Computed values

crystal; space group; system; functional; remark; largest local spin magnetic moment μ_spin [μ_B]
NaLi2CrO4; I-42m; neutral Cr vacancy, 32-atom cell; DFT-HSE06; -; 0.932
AgCrP2S6; P2/c; sheet, 2 layers; DFT-r2SCAN; not the ground state; 2.888
ordered YOBr0.5I0.5; P4mm; selenium on the bromine site, 1 in every 4 substituted; rVV10; doubtful: differences from other cells or methods may come from unequal k-meshes, smearings or other settings; 0.653
Nb2VO6; C2/m; -; AK13; -; 2.744
Ga14Se7BiTe13; P1; -; DFT-PBEsol; doubtful; 0.019
RbCl; R3m; sulfur on the chlorine site (site 2 of 2), 1 in every 14 substituted; TASK; doubtful: differences from other cells or methods may come from unequal k-meshes, smearings or other settings; 0.538
Ti3Fe4P4; Immm; manganese on the titanium site (6-fold site), 1 in every 9 substituted; DFT-r2SCAN; doubtful; 3.919
NiTa2F12; P-1; 2D slab, 1 ML; rVV10; -; 1.719